## a free-standing (100) film of 6 cation layers cut from non-polar orthorhombic (Pbcn) Hf0.5Zr0.5O2, indexed on a 4.9 × 5.7 × 5.2 Å cell, Hf and Zr in alternate planes, with 1 H2O taken up on each face per 30 Å² cell
LDA on r2SCAN+rVV10 geometries results
remark: not checked against measurements; sensitive to the arrangement of H
magnitude of the difference between its faces' vacuum levels: 0.02 eV

## free-standing TiO2(110) thin film (rutile, P42/mnm, 4 cation layers), 2 adsorbed H2O per face in a 2×1 cell (38 Å²)
r2SCAN+rVV10 results
remark: not checked against measurements; sensitive to the arrangement of H
magnitude of the difference between its faces' vacuum levels: 0.00 eV
change in ionisation energy from the bare film (from the bulk band edge, mean of both faces): -1.29 eV

## a free-standing (-101) film of 8 cation layers cut from monoclinic (P21/c) HfO2, with 5 H2O taken up on each face per 35 Å² cell
r2SCAN+rVV10 results
remark: not checked against measurements; some molecules are loosely bound and turn easily; sensitive to the arrangement of H
magnitude of the difference between its faces' vacuum levels: 0.10 eV
change in ionisation energy from the bare film (from the bulk band edge, mean of both faces): -1.02 eV

## slab model of the monoclinic ZrO2 (110) surface (P21/c, free-standing, 8 cation layers), 1 HCl(ads) per side per cell, cell area 39 Å²
r2SCAN+rVV10 results
remark: not checked against measurements; sensitive to the arrangement of H
magnitude of the difference between its faces' vacuum levels: 0.00 eV
change in ionisation energy from the bare film (from the bulk band edge, mean of both faces): 2.06 eV

## a free-standing (10-10) film of 6 cation layers cut from wurtzite (P63mc) ZnO, 2×1 cell, with 2 H2O taken up on each face per 34 Å² cell
PBEsol on r2SCAN+rVV10 geometries results
remark: not checked against measurements; sensitive to the arrangement of H
magnitude of the difference between its faces' vacuum levels: 0.00 eV

## free-standing fluorite-type CeO2 (Fm-3m) nanosheet with (100) faces and 6 cation layers, 1 NH3(ads) per side per cell, cell area 29 Å²
r2SCAN on r2SCAN+rVV10 geometries results
remark: not checked against measurements; sensitive to the arrangement of H
magnitude of the difference between its faces' vacuum levels: 0.00 eV